The reaction O-[C4H12NSi]* + Ru(EtCp)2 → O-Ru(EtCp)* + [C4H12NSi]EtCp (Ru(EtCp)2 = bis(ethylcyclopentadienyl)ruthenium) at a full inhibitor layer of bis(dimethylamino)dimethylsilane (bound by SiMe2(NMe2)2 + H* → SiC4H12N* + C2H7N; 3.1 per nm²), less one molecule per cell, on a-Ta2O5 slab with 4.7 surface OH per nm² (lateral cell area 1.27 nm², under 10 Pa of gas) was studied in transition-state theory on HSE06-D3(BJ)//r2SCAN+rVV10 (remark: not checked against measurements; from a constrained structure, not a true saddle; one patch of a glass that a learned potential made; the final products' energy is unknown; the slab has a lower form; with estimated vibrations), where its log10 of the net rate per site in s⁻¹, ignoring competing reactions (150 °C) equals -55.6, its log10 of the net rate per site in s⁻¹, ignoring competing reactions (250 °C) equals -45.4 and its log10 of the net rate per site in s⁻¹, ignoring competing reactions (350 °C) equals -38.5.

P-substituted 4H-SiC (P63mc, dopant concentration 7.6×10²⁰ cm⁻³, 1.56% of C positions) (ordered array of neutral impurities on hexagonal (h) sites, 4 nearest-neighbor Si, pure host's r2SCAN lattice, local symmetry 3m, spin-orbit coupling neglected) was studied in r2SCAN meta-GGA (remark: not checked against measurements; another form is close in energy, and other methods may prefer it), where its shift on doping of the lowest level into which the conduction band edge splits equals -0.203 eV, its spectral weight of the lowest level into which the conduction band edge splits equals 29 %, its shift on doping of the second-lowest level into which the conduction band edge splits equals -0.029 eV and its spectral weight of the second-lowest level into which the conduction band edge splits equals 66 %.

Within HSE06 on r2SCAN geometries, an O atom (bonded to 2 In and 2 Zn; 2.37 Å from the defect) at an O vacancy holding one H (charge -1; as H on metal; the missing O was bonded to 1 In and 3 Zn; nearest metals Zn at 1.7 Å, In at 2.0 Å, Zn at 2.3 Å, Zn at 3.1 Å and Zn at 3.2 Å) in amorphous InGaZnO4 with a low mass density of 4.75 g cm⁻³ (remark: such values missed their lab check; a learned potential made the glass; it may ionize in a larger cell; metals trap two of the electrons, and in HSE06 such forms are almost never as stable as charge +1) is found to have a quadrupole coupling C_Q of ¹⁷O of -2.09 MHz.

Within r2SCAN-D4//ωB97X-D3(BJ), gaseous Ti(C5Me5)(OMe)2 (name: dimethoxo(pentamethylcyclopentadienyl)titanium) (remark: not checked against measurements; a ground state's spin is unsure; more diffuse functions might bind the anion more; the ion is at best metastable) is found to have an adiabatic electron affinity of -0.05 eV and an anion vertical detachment energy of 0.03 eV.

Within r2SCAN+rVV10, Si2H6 on clean MgO(100) (undissociated, 0.71 molecules/nm²) (remark: not checked against measurements) is found to have an adsorption energy (negative if bound) of -0.52 eV.

Within DLPNO-CCSD(T)/CBS//B3LYP-D4 plus ωB97M-V/SMD solvation with no outer waters, the uptake of one C4H6O6 molecule by [As(OH)3](aq) to produce [As(C4H4O6)(OH)](aq) with loss of 2 H2O (ligand, in any protonation state: L-tartrate) (remark: not checked against measurements, and ωB97M-V/SMD's mean absolute error on binding constants is 8.1 log units) is found to have a log10 of the equilibrium constant at 25 °C of 2.3.

the gas-phase reaction AlCl3 + NH3 → AlCl2(NH2) + HCl was studied in PBE0-D3(BJ) (remark: not checked against measurements), where its reaction enthalpy at 298 K equals 52.4 kJ/mol and its reaction entropy at 298 K and 1 bar equals 4 J/(mol K).

the elementary step cyclo[CH2CH2CH2CHCHCH]* → 1,3-CHD* + H* over Ru(10-15) (chd: 1,3-cyclohexadiene) was studied in optB88-vdW//rev-vdW-DF2 (remark: the same calculation in rev-vdW-DF2 missed its lab check), where its activation barrier from the adsorbed reactant equals 0.30 eV.